An N atom (bonded to 3 H, and to Ga of the surface; donating an H bond to N) of intact adsorbed NH3 on pristine GaN(10-10) (θ = 1.01 nm⁻²) was studied in r2SCAN on r2SCAN+rVV10 geometries, where its Bader effective charge of nitrogen in the ground state equals -1.28 e, its N Bader charge (core-hole state, incl. hole charge) equals -1.32 e and its Bader electrons gained by the adsorbate upon core-hole creation (overestimates the charge transfer) equals 0.28.
Within r2SCAN on r2SCAN+rVV10 geometries, an N atom (in C4H12N2Si; bonded to 2 C and Si) of reacted SiH2(NMe2)2 (split into C4H12N2Si (on Ir) and 2 × H (on Ir)) on clean Ir(111) surface (θ = 0.98 nm⁻²) (remark: other products may be lower) is found to have a Bader effective charge of nitrogen in the ground state of -1.55 e, a N Bader charge (core-hole state, incl. hole charge) of -1.33 e and a Bader electrons gained by the adsorbate upon core-hole creation (overestimates the charge transfer) of 0.70.